First-principles data

Task: estimate the r²SCAN result for O at the coincidence interface of Mo(110) with N-terminated wurtzite AlN(000-1) (one solute atom per 0.84 nm², matched at 6:5 surface cells, rotated by 19.5°, AlN strained by 1.4% and -0.6%) (remark: not checked against measurements; an idealized interface, with no sites tried inside the AlN; a lower, rearranged form isn't counted).
Answer: min E_seg vs. interstitial solute in bulk Mo (E_seg < 0: segregation favored) -2.23 eV

Task: estimate the r²SCAN result for boron at the Σ9 (114)[1-10] symmetric tilt grain boundary in bcc molybdenum (minimum-energy interstitial configuration, one solute per 0.84 nm²) (remark: this method missed its lab check).
Answer: solute trapping energy relative to an interstitial site in bulk Mo, negative if trapped -3.45 eV